Computed values

MoOCl<sub>3</sub>* dissociation to MoOCl<sub>2</sub>* + Cl* on Al/Mo(110) with 14.3 Al atoms/nm², 1.12 nm² cell / rev-vdW-DF2 / Mo-Cl distance in the transition state (breaking bond): 3.35 Å / magnitude of the transition state's imaginary frequency (rigid slab): 48 cm-1 / net Bader charge on the adsorbate in the transition state: -3.38 e / zero-point correction to the forward barrier: -0.02 eV